Simulation summary

- PtCu₆Pb intermetallic (P6̄m2): r2SCAN-L (remark: doubtful: the k-mesh, or the interpolation on it, may be too coarse) DOS within ~0.2 eV of EF 0.250 states/eV per atom
- vanadium nickel silicide (VNi₄Si₅) (P3m1): HSE DOS within ~0.2 eV of EF 0.329 states/eV per atom
- 1T-ZrTe2 (P-3m1), -2% uniaxial strain along [11-20]: HSE06+D3(BJ) DOS within ~0.2 eV of EF 0.159 states/eV per atom, average vF 4.520 10⁵ m/s
- Ru4CoAu4 (I4/mmm), -3.6% biaxial strain in the (100) plane, other dimensions held: GGA-PBEsol DOS within ~0.2 eV of EF 1.140 states/eV per atom, spin polarisation near the Fermi level -26.50 %, largest on-site spin moment 1.784 Bohr magnetons, total energy per atom referenced to zero strain 70.77 meV/atom, half-trace of the in-plane stress tensor (compression negative) -23.65 GPa
- sudovikovite (PtSe₂), +1.12% shear strain between [1-100] and [11-20]: rev-vdW-DF2 DOS within ~0.2 eV of EF 0.283 states/eV per atom, average vF 4.313 10⁵ m/s, total energy per atom referenced to zero strain 0.467 meV/atom, tangential stress 0.658 GPa
- NpCuAsO (P4/nmm): GGA-PBEsol DOS within ~0.2 eV of EF 1.470 states/eV per atom, spin polarisation near the Fermi level 93.91 %, largest on-site spin moment 3.273 Bohr magnetons
- Fe₇Co intermetallic (Pmmm): r²SCAN DOS within ~0.2 eV of EF 0.581 states/eV per atom, spin polarisation near the Fermi level -56.57 %, Hill shear modulus 77.35 GPa, Hill Young's modulus EH 203.1 GPa, largest on-site spin moment 2.898 Bohr magnetons, Poisson's ratio νH in the Hill approximation 0.313
- Y₄Rh₃Pt intermetallic (P4/mmm), +3% biaxial strain in the (110) plane: r²SCAN DOS within ~0.2 eV of EF 0.498 states/eV per atom, half-trace of the in-plane stress tensor (compression negative) 5.067 GPa
- nickel palladium silicide (NiPd₅Si₃) (I4̄m2), -1% uniaxial strain along [100]: r²SCAN DOS within ~0.2 eV of EF 0.479 states/eV per atom, total energy per atom referenced to zero strain 0.911 meV/atom, uniaxial normal stress (compression negative) -1.562 GPa
- Ta₂W₃Ga intermetallic (Cmmm): BEEF-vdW DOS within ~0.2 eV of EF 0.648 states/eV per atom
- FeTi2Si2 (P4/mbm), on the lattice of FeTi2Ge2: r²SCAN DOS within ~0.2 eV of EF 0.486 states/eV per atom, spin polarisation near the Fermi level -7.72 %, largest on-site spin moment 2.632 Bohr magnetons
- A15 Fe: PBEsol+SOC DOS within ~0.2 eV of EF 1.165 states/eV per atom, largest on-site spin moment 2.324 Bohr magnetons, largest single-atom μ_orb (magnitude) 0.052 Bohr magnetons; vs experiment: Fe (fcc, Fm-3m): ordered moment 0.7 μB (for Fe, metastable fcc phase)
- dysprosium oxide (Dy₂O₃) (P3̄m1): GAM DOS within ~0.2 eV of EF 3.494 states/eV per atom, spin polarisation near the Fermi level -100 %, largest on-site spin moment 4.686 Bohr magnetons
- Ce₂O₂Cl₅ (Cmmm), -1.5% biaxial strain in the (010) plane: r²SCAN (remark: doubtful) DOS within ~0.2 eV of EF 0.705 states/eV per atom
- NaGaBi intermetallic (C2/m), +3.6% shear strain between [100] and [010]: r²SCAN DOS within ~0.2 eV of EF 0.069 states/eV per atom, total energy per atom referenced to zero strain 0.595 meV/atom
- TiPtSe3Te (Cm), at 1.5 GPa: r2SCAN+rVV10 DOS within ~0.2 eV of EF 0.198 states/eV per atom